First-principles data

InSb (F-43m) with Sn replacing 3.12% of the Sb atoms (4.5×10²⁰ cm⁻³), neutral dopants in a periodic supercell, lattice constants fixed at the undoped r2SCAN+rVV10 values, without SOC | DFT-r2SCAN (remark: the same calculation in HSE06 missed its lab check) | rise of the absorption edge (undoped host with as many holes in rigid bands): 0.404 eV | optical effective mass (undoped host with as many holes in rigid bands): 0.375 m_e | unscreened plasma energy (undoped host with as many holes in rigid bands): 1.29 eV